Computed values

* VRh2Ga [P4/mmm], neutral antisite vanadium on the Ga sublattice, 32-atom supercell: r2SCAN meta-GGA density of states within about 0.4 eV of the Fermi level 0.671 states/eV per atom
* IrF4(1 0 0) [Fdd2], 14.0 Å thick layer: HISS net magnetic moment 0.33 μB per atom